Computed values

Calculations on a B atom (in BCl2; bonded to 2 Cl, and to O of the surface) of the adsorbed product of the step O-H* + BCl3 → O-BCl2* + HCl on Ge(100)-(2×1) with every dimer capped by one OH and one H, the OH groups aligned on one side of the row (surface concentration Γ = 0.78 nm⁻²) with r2SCAN ΔSCF on r2SCAN+rVV10 geometries (remark: not checked against measurements; the product may have lower forms; less sure, as electrons probably drifted into a level that the hole pulls down) yield a B 1s BE shift from B with 3 bonded Cl neighbors in BCl3 vapor of -2.71 eV and an electronic relaxation part of the boron 1s XPS shift, referenced to B attached to 3 Cl in BCl3 vapour of -1.64 eV.